DFT results

We ran DD-PBE0 on HSE06 geometries on Se incorporated on the N sublattice in beta-Si₃N₄ (P6₃/m) (charge -2, spin 1/2, on the N site with 3 Si at a mean 1.74 Å, about C1 symmetry, nucleus: Se with 3 Si at 2.33 to 2.75 Å, part of the defect, 2.33 Å from the atom with the most spin) (remark: this charge is never the stable one) and found that its atomic spin population (Voronoi partitioning) is 0.139 electrons.
We ran PBEsol on HSE06 geometries on a pair made of vanadium at an interstitial site and a substitutional Au atom in Si-I (charge -1, spin 3/2, about C3v symmetry, nucleus: Si with 3 Si at 2.34 to 2.35 Å, 1 Au at 2.46 Å and 1 V at 2.72 Å, 2.72 Å from the atom with the most spin, mean of 3 alike) (remark: sensitive to the k-mesh) and found that its atomic spin population (Voronoi partitioning) is 0.030 electrons.
When Cl on O's site next to Zn on Ga's site in β-Ga2O3 (C2/m) (charge +1, spin 1/2, on the Ga site with 4 O at a mean 1.84 Å and the O site with 3 Ga at a mean 1.91 Å, about C1 symmetry, nucleus: Ga with 4 O at 1.81 to 1.89 Å, 3.26 Å from the atom with the most spin) is calculated with hybrid DFT (HSE06), the atomic spin population (Voronoi partitioning) is -0.003 electrons, the site-projected net spin of s character (PAW sphere) is -0.002 electrons, the p contribution to the site's PAW-sphere spin magnetisation is -0.003 electrons and the N_d↑ − N_d↓ in the atom's PAW sphere is 0.002 electrons.
We ran PBEsol on HSE06 geometries on vanadium incorporated on the Si sublattice in Si₂N₂O (Cmc2₁) (charge -2, spin 3/2, about C1 symmetry, nucleus: V with 1 O at 1.92 Å and 3 N at 2.04 to 2.05 Å, part of the defect and with the most spin) and found that its atomic spin population (Voronoi partitioning) is 2.474 electrons.
We ran hybrid DFT (HSE06) on a pair made of Y incorporated on the Al sublattice and Ti incorporated on the Al sublattice in wurtzite AlN (P6₃mc) (charge 0, spin 1/2, about Cs symmetry, nucleus: Y with 5 N at 2.16 to 2.90 Å, part of the defect, 3.14 Å from the atom with the most spin) and found that its atomic spin population (Voronoi partitioning) is 0.024 electrons, its p contribution to the site's PAW-sphere spin magnetisation is 0.004 electrons, its N_d↑ − N_d↓ in the atom's PAW sphere is 0.022 electrons and its f-electron spin density integrated over the atomic PAW sphere is 0.003 electrons.
When a pair made of an O monovacancy and Ge incorporated on the Y sublattice in cubic Y₂O₃ (charge -2, spin 1/2, on the Y site with 6 O at a mean 2.28 Å, about C1 symmetry, nucleus: Y with 5 O at 2.20 to 2.36 Å and 1 Ge at 2.94 Å, 2.94 Å from the atom with the most spin) is calculated with hybrid DFT (HSE06), the atomic spin population (Voronoi partitioning) is 0.089 electrons, the site-projected net spin of s character (PAW sphere) is 0.009 electrons, the p contribution to the site's PAW-sphere spin magnetisation is 0.025 electrons, the N_d↑ − N_d↓ in the atom's PAW sphere is 0.049 electrons and the f-electron spin density integrated over the atomic PAW sphere is 0.003 electrons.
We ran DD-PBE0 on HSE06 geometries on F on O's site next to Hf on Ge's site in alpha-quartz GeO2 (P3121) (charge 0, spin 1/2, about C1 symmetry, nucleus: Hf with 3 O at 1.90 to 1.93 Å and 1 F at 1.97 Å, part of the defect, 3.17 Å from the atom with the most spin) (remark: this charge is never the stable one) and found that its atomic spin population (Voronoi partitioning) is 0.050 electrons.
When Tc incorporated on the Zr sublattice in monoclinic ZrO₂ (P2₁/c) (charge 0, spin 3/2, about C1 symmetry, nucleus: Tc with 6 O at 1.94 to 2.16 Å, part of the defect and with the most spin) is calculated with DD-PBE0 on HSE06 geometries, the atomic spin population (Voronoi partitioning) is 2.425 electrons.